Q: What does PBEsol on HSE06 geometries give for a ruthenium-for-aluminum substitution (Ru_Al) in AlN (charge -2, spin 3/2, about C3v symmetry, nucleus: Al with 4 N at 1.87 to 1.91 Å, 5.26 Å from the atom with the most spin, mean of 6 alike) (remark: the isotropic part lacks core polarization)?
A: The a_iso(²⁷Al) is 2.21 MHz and the axial part b of the aluminum-27 hyperfine interaction (A∥ = A_iso + 2b) is 0.22 MHz.

Q: What does DFT-HSE06 give for a manganese-for-aluminum substitution (Mn_Al) in corundum (Al2O3) (charge +1, spin 3/2, about C3 symmetry, nucleus: Al with 6 O at 1.85 to 1.97 Å, 3.49 Å from the atom with the most spin, mean of 3 alike) (remark: the isotropic part lacks core polarization)?
A: The a_iso(²⁷Al) is 0.95 MHz and the axial part b of the aluminum-27 hyperfine interaction (A∥ = A_iso + 2b) is 0.52 MHz.